Computed values

AlF₆MnTl (space group P312), neutral H interstitial (Hᵢ), 27-atom cell
functional: MS1
net spin magnetic moment per cell: 14 μB
highest spin moment of any atom: 4.630 μB

SnSi2 (space group P2/m), N substituting for Si (site 2 of 4), 1 in 16
functional: DFT-PBEsol
remark: doubtful: the moment doesn't fit the electron count, so bands are partly filled on this k-mesh
net spin magnetic moment per cell: 0.630 μB
highest spin moment of any atom: 0.135 μB